First-principles data

With r2SCAN, we obtain for P substituting for Al at the Σ11 (113)[1-10] symmetric tilt grain boundary in L12 Al3Sc (substituting for Al 2.6 Å from the boundary plane, one solute atom per 1.11 nm²) (remark: not checked against measurements) a segregation energy from a substitutional site in bulk Al3Sc (negative if bound) of -0.47 eV.
With r2SCAN, we obtain for substitutional S on Sc sites at the Al3Sc(111)/TiN(111) interface (Ti-terminated TiN) (substituting for Sc 0.6 Å from the interface plane, one solute atom per 0.87 nm², matched at 1:4 surface cells, rotated by 0°, TiN strained by -3.4% and -3.4%) (remark: not checked against measurements; an idealized interface, with no sites tried inside the TiN) a segregation energy from a substitutional site in bulk Al3Sc (negative if bound) of -2.22 eV.
With r2SCAN, we obtain for Sc replacing Al at the coincidence interface of Al3Sc(111) with O-terminated α-quartz SiO2(0001) (substituting on the most open Al site, one antisite atom per 0.87 nm², matched at 3:4 surface cells, rotated by 30°, SiO2 strained by 1.7% and 1.7%) (remark: not checked against measurements; an idealized interface, with no sites tried inside the SiO2; the partner has distorted; a lower structure may exist) a segregation energy from a substitutional site in bulk Al3Sc (negative if bound) of -0.24 eV.